First-principles data

InNiCoSb (Pmma) was studied in r2SCAN (remark: doubtful: it includes the strain energy of another functional's geometry), where its formation energy per atom equals -0.04 eV/atom.